the CH₃CH₂CH₂ adsorbate on the Al/Sc-terminated Al₃Sc(111) facet was studied in rev-vdW-DF2, where its net Bader charge of the adsorbate equals -0.75 e, its work function change upon adsorption at one adsorbate per 1.16 nm² equals -0.50 eV and its highest harmonic vibrational frequency of the adsorbate equals 3013 cm-1.
Within rev-vdW-DF2, Ir(CH₂CHCH) adsorbed on the Ir(211) surface is found to have a net Bader charge of the adsorbate of -0.13 e, a work function change upon adsorption at one adsorbate per 1.09 nm² of -0.54 eV and a highest harmonic vibrational frequency of the adsorbate of 3081 cm-1.
NH₃ adsorbed on TiN(111) terminated by a complete F layer on the sites of the next N layer (molecular adsorption, coverage 1.08 nm⁻²) was studied in r2SCAN+rVV10 (remark: an idealized termination), where its net Bader charge of the adsorbate equals 0.03 e and its change in work function on adsorption (ΔΦ) equals -0.60 eV.
Within r2SCAN+rVV10, SiMe3(NMe2) adsorbed on GaN(0001), with OH on three in four of the top Ga atoms and H2O on the rest (molecular adsorption, coverage 0.95 nm⁻²) (remark: the slab has an unscreened polarization field; the surface is metastable, as it has a lower form; at best metastable, as a reacted form is lower in r2SCAN+rVV10) is found to have a net Bader charge of the adsorbate of 0.05 e and a vacuum level shift ΔE_vac due to adsorption of -0.42 eV.
Within r2SCAN+rVV10, CH₄ on a Ge(100)-(2×1) slab whose dimers each hold one OH and one H, with all OH on the same side of the row (molecular adsorption, coverage 0.78 nm⁻²) is found to have a net Bader charge of the adsorbate of 0.00 e and a vacuum level shift ΔE_vac due to adsorption of -0.07 eV.
HfCl₄ precursor or reactant on a fluorinated monoclinic ZrO₂(-111) surface with 18.0 fluorine atoms per nm² (molecular adsorption, coverage 0.75 nm⁻²) was studied in r2SCAN+rVV10 (remark: the surface is metastable, as it has a lower form; a bond of the surface opens), where its net Bader charge of the adsorbate equals 0.13 e and its vacuum level shift ΔE_vac due to adsorption equals 0.57 eV.
Within rev-vdW-DF2, adsorbed CH₃NC on Al-terminated RuAl(100) is found to have a net Bader charge of the adsorbate of -2.40 e, a work function change upon adsorption at one adsorbate per 1.07 nm² of 0.19 eV and a highest harmonic vibrational frequency of the adsorbate of 2981 cm-1.
TaCl5 adsorbed on hydroxylated anatase TiO2(001), with 4.7 terminal OH per nm² (coverage 0.78 per nm², intact) was studied in r2SCAN+rVV10 (remark: the real surface's reconstruction is left out), where its net Bader charge of the adsorbate equals -0.09 e and its vacuum level shift ΔE_vac due to adsorption equals 0.59 eV.